When an O atom (bonded to 2 Ga and 1 Zn; to 1 In and 2 Ga without the defect; 2.56 Å from the defect) at an O vacancy holding two H (charge 0; as two H on metals; the missing O was bonded to 2 In and 1 Ga; nearest metals In at 2.0 Å, Ga at 2.0 Å, In at 2.9 Å, Ga at 3.6 Å and Ga at 3.9 Å) in amorphous InGaZnO4 is calculated with r2SCAN (remark: not checked against measurements; a learned potential made the glass; includes a lasting rearrangement of the glass; with the core hole its sign may differ), the initial-state O 1s binding-energy shift (relative to its element's mean in the defect-free film) is -0.08 eV and the initial-state O 1s binding-energy shift (relative to the same atom without the defect) is 0.17 eV. When the etch reaction ZrF4(s) + 2 THF(g) → ZrF4(THF)2(g) of bulk crystalline ZrF₄ (space group C2/c) is calculated with RPBE//r²SCAN+rVV10 (remark: only r2SCAN+rVV10 has a lab check's verdict), the overall reaction energy per atom removed is -0.38 eV. We ran r²SCAN+rVV10 on WOCl4 adsorbed on clean TiN (100) facet (simulation cell cross-section 1.16 nm²) and found that its shortest distance from the molecule's O to the surface's Ti is 2.01 Å, its shortest distance from the molecule's W to the surface's N is 2.14 Å, its shortest distance from the molecule's Cl to the surface's Ti is 2.42 Å, its elongation of the molecule's most stretched W-Cl bond on adsorption is 12 % and its net Bader charge of the adsorbed molecule is -1.30 e. We ran ωB97M-V//r²SCAN+rVV10 on (cyclopentadienyl)tris(dimethylamido)hafnium adsorbed on a full inhibitor layer of butylamine (bound by BuNH2 + OH* → C4H10N* + H2O; 4.2 per nm²), less one molecule per cell, on amorphous HfO₂ with 6.7 OH/nm² (simulation cell cross-section 1.19 nm²) (remark: not checked against measurements; one patch of a glass that a learned potential made) and found that its molecular adsorption energy (negative if bound) is -0.94 eV. We ran harmonic transition-state theory on rev-vdW-DF2 on the reaction WHCl5* + H* → WCl5* + H2* on W(110) (remark: this method missed its lab check on barriers; a pose with a barely broken bond is lower; only an estimate, as no saddle converged) and found that its log10 of the forward rate constant in s⁻¹ (200 °C, per site at unit coverages) is -4.7, its log10 of the forward rate constant in s⁻¹ (300 °C, per site at unit coverages) is -1.7 and its log10 of the forward rate constant in s⁻¹ (400 °C, per site at unit coverages) is 0.4. When HCl on Si-terminated C54-TiSi₂(111) is calculated with rev-vdW-DF2 (remark: this method missed its lab check on binding energies), the harmonic free energy of adsorption at 10 Pa (200 °C) is 0.73 eV, the harmonic free energy of adsorption at 10 Pa (300 °C) is 0.92 eV and the harmonic free energy of adsorption at 10 Pa (400 °C) is 1.10 eV. When the gas-phase reaction AlMeCl2 + NH3 → AlCl2(NH2) + CH4 is calculated with ωB97M(2)//PBE0-D3(BJ) (remark: not checked against measurements; the barrier from the reactants' complex may be much higher), the activation enthalpy at 298 K (one step, from separated reactants) is 19.3 kJ/mol. When a Zn atom (bonded to 5 O; 3.42 Å from the defect) at an O vacancy holding two H (charge 0; as two H on metals; the missing O was bonded to 1 In and 3 Zn; nearest metals Zn at 1.9 Å, Zn at 2.1 Å, Zn at 2.2 Å, In at 2.3 Å and Zn at 3.0 Å) in In-Zn-O in the amorphous phase (In:Zn at. ratio 1:3) is calculated with r2SCAN (remark: such values missed their lab check; a learned potential made the glass), the quadrupole coupling C_Q of ⁶⁷Zn is 20.3 MHz and the field-gradient asymmetry η is 0.70. We ran PBEsol + Landauer transport on S on the Cu site at the (101)[010] symmetric tilt grain boundary of θ-CuAl₂ (segregant areal density 4.34 nm^-2) (remark: the same calculation in r2SCAN missed its lab check on pure metals' clean boundaries; a lower structure of the clean boundary exists; the solute changed the boundary's structure; may not be converged) and found that its specific resistance added to the clean boundary's is 0.787 fΩ m², its specific resistance is 1.42 fΩ m², its mean electron reflection probability is 59.0 % and its Landauer conductance per area is 0.4145 ×10¹⁵ S/m². When the reaction Ru(chd)(CO)3 → Ru(chd)(CO)2* + CO (Ru(chd)(CO)3 = tricarbonyl(1,3-cyclohexadiene)ruthenium) at a full inhibitor layer of (dimethylamino)trimethylsilane (bound by SiMe3(NMe2) + H* → SiC3H9* + C2H7N; 0.7 per nm²) on SiOCH, modeled as methylated amorphous SiO₂ with 2.8 Si-CH₃ and 1.4 OH per nm² (simulation cell cross-section 1.45 nm²) is calculated with HSE06-D3(BJ)//r²SCAN+rVV10 (remark: not checked against measurements; one patch of a glass that a learned potential made; the slab may have a lower form), the transition-state energy (relative to the separated reactants) is 1.04 eV, the activation barrier (from the adsorbed state) is 1.73 eV and the shift of the transition-state energy by the inhibitor (inhibited less uninhibited surface, each at its best site) is 0.11 eV. We ran HSE06 on Co_Zr in HZO (space group Cmmm) (remark: not converged with the cell's size; less sure for a partly filled d or f shell; the host's gap may be too narrow; this method missed its lab check) and found that its transition level above valence band (+3/0) is 0.60 eV and its transition level below conduction band (+3/0) is 4.71 eV. We ran HSE06 on the Fᵢ-Oᵢ associate in germanium (global-minimum configuration found for each charge state) and found that its lowest principal value of the elastic dipole (positive if it expands the crystal) (charge +1, Fermi level at the valence band top) is 7.5 eV, its middle principal value of the elastic dipole (positive if it expands the crystal) (charge +1, Fermi level at the valence band top) is 12.2 eV and its highest principal value of the elastic dipole (positive if it expands the crystal) (charge +1, Fermi level at the valence band top) is 15.3 eV.